Computed values

When PbCdSe2 (space group R-3m) (at a pressure of 1 GPa) is calculated with HSE06 hybrid DFT, the calculated VBM–CBM gap is 0.94 eV. When zincblende gallium mononitride (+1.2% biaxial strain parallel to (110)) is calculated with GW (G0W0@PBE), the calculated VBM–CBM gap is 2.65 eV. In the lab, unstrained GaN (zincblende, F-43m) shows a band gap of 3.28 eV (0 K). When CdZnS2 (space group P3m1) (-1% uniaxial strain along [0001]) is calculated with DFT (PBEsol), the calculated VBM–CBM gap is 1.27 eV. We ran DFT (PBEsol) on CoGa2O4 (space group Fd-3m) (on the lattice of MnGa2O4) (remark: doubtful) and found that its calculated VBM–CBM gap is 0.59 eV. Experiment gives CoGa2O4 (Fd-3m) an optical gap of 3.55 eV (single crystal, melt-grown bulk, ellipsometry). We ran DFT (PBEsol) on IrNiCu4Ga4 (space group P4mm) (-2.25% uniaxial strain along [001], other dimensions held) and found that its calculated VBM–CBM gap is 0.00 eV. We ran LDA+SOC on copper and found that its calculated VBM–CBM gap is 0.00 eV. In the lab, it shows a band gap of 0 eV (a metal, no gap). When LiLaHfTiO6 (space group F-43m) (at 10 GPa) is calculated with HSE06 hybrid DFT, the calculated VBM–CBM gap is 4.00 eV. We ran PBE+D3(BJ) on bismuth oxytelluride (space group I4/mmm) (with the lattice vectors of Bi2O2Se) (remark: doubtful: so small a gap may close between the k-points) and found that its calculated VBM–CBM gap is 0.02 eV. We ran DFT (PBEsol) on Ti2TaMoSi4 (space group Pmm2) (-0.75% biaxial strain parallel to (001)) and found that its calculated VBM–CBM gap is 0.00 eV. We ran r2SCAN meta-GGA on indium trifluoride (space group R-3c) and found that its calculated VBM–CBM gap is 5.07 eV. Measurements on InF3 (R-3c) find a band gap of 8.2 eV. We ran GW (G0W0@PBE) on Pb2ZrHfO6 (space group P4mm) and found that its calculated VBM–CBM gap is 2.71 eV. When RhCu5Al6 (space group Pmmm) is calculated with r2SCAN+SOC, the calculated VBM–CBM gap is 0.00 eV.